At the r2SCAN level, BaPtSb(11-22) [No. 187] shows a work function of 3.45 eV.
According to PBEsol, Hf₂TaSi₂(221) [No. 127] has a work function of 4.12 eV.
According to r2SCAN, the (130) surface of Ti4O5 [I4/m] has a work function of 2.15 eV.
According to r2SCAN, Ni₃GeN(100) [No. 221] (no spin) has a work function of 4.89 eV.
According to PBEsol, Pd₂IrO₆(211) [No. 136] has a work function of 6.20 eV.
Experimentally, La (P63/mmc) has a work function of 3.3 eV (thermal work function). At the r2SCAN level, the (10-10) surface of dhcp La [P63/mmc] shows a work function of 3.08 eV.
At the r2SCAN level, Ti₂TaN₃(10-12) [No. 194] shows a work function of 3.59 eV.
At the r2SCAN level, Nb₂AuN(130) [No. 63] shows a work function of 3.90 eV.
At the r2SCAN level, VCoNi₂(110) [No. 63] shows a work function of 4.78 eV.
According to r2SCAN, Hf₂OsC(10-14) [No. 166] has a work function of 3.88 eV.
According to r2SCAN, Zr₂WRe₃(10-17) [No. 166] has a work function of 3.78 eV.
According to r2SCAN, Tm₂Ni₃Si₅(121) [No. 72] (no spin) has a work function of 3.39 eV.